crystal & space group & case & theory & DOS within ~0.4 eV of EF [states/eV per atom] & largest single-site spin moment (m_max) [μB] \\
\hline
trigonal IrRhCoCu & P3m1, no. 156 & up-up-down-down spin configuration & LDA & 1.472 & 1.367 \\